Simulation summary

At the r²SCAN+D3(BJ)-ATM level, the (10-10) surface of Mg-Sc-Pt-Cu compound MgSc4PtCu2 (R-3m, no. 166) (5.4 Å thick film) shows an electron work function of 3.4 eV.
At the HSE06 level, barium gold silicide (BaAu3Si) (I4mm, no. 107) shows a density of electronic states g(E) within roughly 0.2 eV on either side of the Fermi level of 0.353 states/eV per atom.
At the PBEsol level, In incorporated on the Pd sublattice (12-fold site) in palladium nickel germanide (PdNi2Ge2) (P1, no. 1) (1 in every 6 substituted) shows a ΔE_sub of 1.7 eV.
According to EAM (force field), the (100) surface of Ag-Cu compound Ag5Cu3 (I4mm, no. 107) (9.9 Å thick film) has a γ_surf of 1.0 J m-2.
At the HISS level, Cd incorporated on the In sublattice in ordered In0.25Ga0.75 (P4mm, no. 99) (1 in every 8 substituted) (remark: doubtful) shows a density of electronic states g(E) within roughly 0.4 eV on either side of the Fermi level of 0.339 states/eV per atom.
According to PBEsol, a (100) film of CaZn2GaAl (about 10 Å thick ({100} on the underlying tetragonal axes), with Cd for the outermost Al) has a mean NN distance of 2.625 Å, a vertical height h between the lowest and highest atoms of 8.594 Å and a distance from a substituted site to the nearest host atom in the film of 2.642 Å.
At the r²SCAN+SOC level, In2PBi (110) (I-42d, no. 122) (8.9 Å thick film) shows an ionization potential (IP) of 4.6 eV.
According to r²SCAN+SOC, a neutral Ta interstitial in TaNbC2 (P31m) (36-atom cell, from the pure elements) (remark: doubtful: it includes the strain energy of another functional's geometry) has an E_f of 0.9 eV.
At the r²SCAN+SOC level, a neutral Ag-on-In antisite (next to 3 Ag and 6 In) in Au-Ag-In compound Au3Ag3In2 (P3m1, no. 156) (32 atoms/cell) shows a density of electronic states g(E) within roughly 0.4 eV on either side of the Fermi level of 0.297 states/eV per atom.
At the r2SCAN level, Sc4Ni3PtCu4Sn4 (P-43m) shows a density of electronic states g(E) within roughly 0.4 eV on either side of the Fermi level of 0.369 states/eV per atom and a ΔE_mix vs. F-43m ScPtCuSn and F-43m ScNiCuSn of 3.140 meV per atom.
At the PBEsol level, Hf2Se3 (C2/c) shows a formation energy per atom of -1.2 eV atom⁻¹.
At the OFR2 level, uranium copper oxide (UCuO4) (P21/c, no. 14) shows a density of electronic states g(E) within roughly 0.4 eV on either side of the Fermi level of 0.402 states/eV per atom.
According to vdW-DF2, NbS2 (niobium disulphide) (Cm, no. 8) has a density of electronic states g(E) within roughly 0.4 eV on either side of the Fermi level of 0.754 states/eV per atom.
According to r²SCAN+D3(BJ), As incorporated on the Si sublattice in zinc metasilicate ilmenite (1 in every 8 substituted) has a theoretical widest DOS gap near the Fermi level E_F of 2.569 eV and a theoretical ε(lowest unoccupied) − ε(highest occupied) of 0.328 eV.
According to PBEsol+D3(BJ), an atomically thin sheet of Ga3In3SeTe5 (Cm, no. 8) (2 layers thick) (remark: doubtful) has an EA of 3.9 eV.
At the HSE06 level, Cs2SnBrClI2 (C2/m) shows a mean atomic volume of 46 Å3/atom.